First-principles data

## In3BAs3Sb (Pmm2)
HSE06 results
energy of formation: -0.03 eV per atom

## HfCuGe (P-6m2)
HSE06 results
energy of formation: -0.46 eV per atom

## BeMg4SSe4 (R3m)
HSE06 results
energy of formation: -1.29 eV per atom

## AgAuI2 (C2/m)
r²SCAN results
energy of formation: -0.27 eV per atom